Computed values

[r2SCAN+rVV10] hydroxylated wurtzite ZnO(10-10), with 3.0 terminal OH, 3.0 bridging OH and 3.0 H2O per nm², etch step *Zn + *OH + HF(g) → *Zn-F + H2O(g) (HF turning OH into H2O), 1.34 nm² cell (remark: so low a frequency is only rough): ν_imag(TS) (lower bound) = 101 cm^-1
[r2SCAN+rVV10] fluorine-terminated β-phase Ga2O3(010), terminal F 2.9 nm⁻², bridging F 8.7 nm⁻², etch step *GaF3 + *O + HF(g) + H2O(g) → *GaF3-F + *O-H + H2O(g) (HF splitting its H-F bond over GaF3 and O, with H2O as the proton's relay), 1.37 nm² cell (remark: the saddle covers only a later part of the step; the surface is metastable, as it has a lower form; so low a frequency is only rough): ν_imag(TS) (lower bound) = 196 cm^-1
[r2SCAN+rVV10] (101) face of α-cristobalite (SiO2) bearing 4.9 single silanols (≡Si–OH) per square nanometre, reaction O-H* + AlH3(NEtMe2) → O-AlH2(NEtMe2)* + H2 (first ligand exchange), 1.63 nm² cell (remark: so low a frequency is only rough): lower bound for the imaginary frequency ν‡ at the saddle point = 96 cm^-1